{"formula": "BiMnO3", "sg": "C2/c", "xc": "revPBE+D3", "net magnetization [μB/atom]": 0.80, "measured": "saturation moment per atom 0.72 μB (monoclinic perovskite)"}